Calculated properties

monoclinic hafnium oxide, Ag_Hf center, total spin moment of 0 μB in the -1 charge state and 1 μB in the -2 charge state by HSE06 (remark: such barriers missed their lab check, and real ones can be far lower) → classical barrier to electron trapping by the defect in charge state -1, from configuration-coordinate curves 1.28 eV, Marcus barrier height for electron trapping at the defect with charge -1 1.20 eV